{"formula": "PbHgS2", "sg": "C2/m", "xc": "HSE06", "remark": "doubtful: it includes the strain energy of another functional's geometry", "heat of formation [eV atom⁻¹]": -0.3}
{"formula": "Nb3Pd4Si4", "sg": "Immm", "xc": "MACE-MPA-0 (machine-learned potential)", "heat of formation [eV atom⁻¹]": -0.6}